{"formula": "slab of Si(100)-(2×1) with each dimer atom capped by one H and 6.8 caps per nm² subsequently exchanged for F", "case": "recoil ejection of SiF from the surface, 8.461 eV center-of-mass recoil of SiF along the outward normal, with its Si atom 1.51 Å below the highest atom and 3 Si-Si bonds to the substrate, cell area 1.18 nm², T = 0 K, one trajectory", "xc": "r²SCAN molecular dynamics", "potential energy change at 103.52 fs [eV]": 6.53, "potential energy change at 129.67 fs [eV]": 6.71}